According to SevenNet-0 (machine-learned potential), orthorhombic KLi2Sb (space group Amm2, #38) has a formation energy of -0.5 eV/atom.
According to DFT (PBEsol), cubic SrSnBr6 (space group Fm-3m, #225) has a formation energy of -1.2 eV/atom.
At the r2SCAN meta-GGA level, monoclinic Ca4Sn2Se5S (space group C2, #5) shows a formation energy of -1.7 eV/atom.
According to DFT-LDA, monoclinic ZnPt2Si2 (space group C2/m, #12) (remark: doubtful: it includes the strain energy of another functional's geometry) has a formation energy of -0.5 eV/atom.
According to DFT-LDA, trigonal WSnS2Se2 (space group P-3m1, #164) (remark: doubtful: it includes the strain energy of another functional's geometry) has a formation energy of -0.4 eV/atom.
According to PET-MAD-S 1.6 (machine-learned potential), SrK2SiS3Se (space group P1) has a formation energy of -1.5 eV/atom.
According to TM, orthorhombic Ba2PdCu (space group Amm2, #38) (remark: doubtful: it includes the strain energy of another functional's geometry) has a formation energy of -0.2 eV/atom.
According to TM, Ti3Mn3IrRh2Sn3 (space group Imm2) (remark: doubtful: the cell isn't fully relaxed) has a formation energy of -0.6 eV/atom.
According to rSCAN, orthorhombic Mo2Sn3Pb (space group Fmm2, #42) (remark: doubtful: it includes the strain energy of another functional's geometry) has a formation energy of 0.1 eV/atom.
According to DFT-LDA, rhombohedral InGa4P4Sb (space group R3m, #160) has a formation energy of -0.3 eV/atom.
According to OFR2, monoclinic In2Ga5N4As3 (space group Cm, #8) has a formation energy of -0.2 eV/atom.
According to vdW-DF-cx, Ta2CrMn3 (space group R-3m) has a formation energy of -0.2 eV/atom.